Compound & System & Theory & Remark & ΔEB(O 1s, initial state) with respect to the pristine-film O average [eV] & O 1s binding energy shift without final-state effects, relative to the same atom in the absence of the defect [eV] \\
\hline
amorphous oxide of In and Zn in the atomic ratio 1:1 & O atom (bonded to 2 In and 2 Zn; 2.99 Å from the defect) at an O vacancy holding one H (charge -1; as H on metal; the missing O was bonded to 1 In and 3 Zn; nearest metals Zn at 2.2 Å, Zn at 2.2 Å, Zn at 2.2 Å, In at 2.3 Å and Zn at 2.7 Å) & r²SCAN & not checked against measurements; a learned potential made the glass; it may ionize in a larger cell; metals trap two of the electrons, and in HSE06 such forms are almost never as stable as charge +1; without the cell's charged background, about 0.2 eV higher per unit of positive charge; with the core hole its sign may differ & 0.10 & 0.31 \\
amorphous mixed oxide of indium, gallium and zinc in the atomic proportions 1:1:4 & O atom (bonded to 1 In and 3 Zn; 3.49 Å from the defect) at interstitial H (charge -1; as a hydroxyl; nearest metals Zn at 2.3 Å, Zn at 2.5 Å, Zn at 2.5 Å, Zn at 2.6 Å and Ga at 2.9 Å) & r²SCAN & not checked against measurements; a learned potential made the glass; it may ionize in a larger cell; metals trap two of the electrons, and in HSE06 such forms are almost never as stable as charge +1; includes a lasting rearrangement of the glass; without the cell's charged background, about 0.2 eV higher per unit of positive charge; with the core hole its sign may differ & -0.35 & -0.12 \\